Computed values

Crystal & Space group & System & Theory & Remark & Result \\
\hline
BiPSiZn & R3m & - & r2SCAN & - & electronic density of states at the Fermi level N(E_F) 0.630 states/eV per atom; mean carrier speed at the Fermi energy 5.070 10⁵ m/s \\
WC-type molybdenum monophosphide & - & - & r2SCAN+SOC & - & electronic density of states at the Fermi level N(E_F) 0.368 states/eV per atom; mean carrier speed at the Fermi energy 6.423 10⁵ m/s \\
C₂CuMn₇ & P4/mmm & - & LDA & doubtful & electronic density of states at the Fermi level N(E_F) 0.807 states/eV per atom; DOS spin polarization near E_F 46.59 %; maximum spin magnetic moment on a single atom 3.012 μB \\
rock-salt zirconium(III) nitride & - & uniaxial [001] strain of +2% & PW91 & - & electronic density of states at the Fermi level N(E_F) 0.345 states/eV per atom; mean carrier speed at the Fermi energy 9.896 10⁵ m/s; strain energy 6.923 meV per atom; uniaxial stress σ (positive in tension) 8.856 GPa \\
InLi₂Pd & F4̄3m & +2% strain along the [111] axis, no transverse cell relaxation & RPBE & - & electronic density of states at the Fermi level N(E_F) 0.399 states/eV per atom; mean carrier speed at the Fermi energy 8.492 10⁵ m/s; strain energy 2.402 meV per atom; uniaxial stress σ (positive in tension) 1.909 GPa \\
Fe₃NNi & Pm3̄m & uniaxial [110] strain of +1.5% & LDA & - & electronic density of states at the Fermi level N(E_F) 1.418 states/eV per atom; DOS spin polarization near E_F -42.33 %; maximum spin magnetic moment on a single atom 1.832 μB \\
Mn2GaAlGe2 & P4mm & -2.4% biaxial strain in the (110) plane & PBE & - & electronic density of states at the Fermi level N(E_F) 0.741 states/eV per atom; DOS spin polarization near E_F -73.27 %; maximum spin magnetic moment on a single atom 1.741 μB \\
Mo2IrCu & Pmm2 & - & LDA & - & electronic density of states at the Fermi level N(E_F) 0.671 states/eV per atom; mean carrier speed at the Fermi energy 4.094 10⁵ m/s \\
Co₂Si₂Zr & I4/mmm & - & PBE & - & electronic density of states at the Fermi level N(E_F) 0.475 states/eV per atom \\
Au2BrI & Amm2 & +2% biaxial strain in the (010) plane, other dimensions held & PBE+D3(BJ) & - & electronic density of states at the Fermi level N(E_F) 0.087 states/eV per atom; avg. in-plane stress (+ = tension) 1.842 GPa \\
Ge₂InScTe₅ & P3m1 & +0.5% isotropic strain within the (0001) plane & PBE & - & electronic density of states at the Fermi level N(E_F) 0.109 states/eV per atom \\
C₂ErV & R3̄m & fixed ErNbC₂ cell & PBEsol & - & electronic density of states at the Fermi level N(E_F) 1.954 states/eV per atom; mean carrier speed at the Fermi energy 0.957 10⁵ m/s; DOS spin polarization near E_F -85.69 %; maximum spin magnetic moment on a single atom 2.691 μB \\
CGe₃Si₄ & P4̄3m & - & r2SCAN+rVV10 & - & electronic density of states at the Fermi level N(E_F) 0.028 states/eV per atom \\
calcium ruthenium trioxide & Pm3̄m & fixed SrRuO₃ cell & PBEsol & - & electronic density of states at the Fermi level N(E_F) 0.466 states/eV per atom; DOS spin polarization near E_F 2.65 %; maximum spin magnetic moment on a single atom 0.987 μB \\
CsK₄ & C2/m & - & LDA & doubtful & electronic density of states at the Fermi level N(E_F) 0.777 states/eV per atom \\
Ge₂Ni₃SiTa₃ & P6̄ & - & LDA (VWN) & - & electronic density of states at the Fermi level N(E_F) 0.879 states/eV per atom \\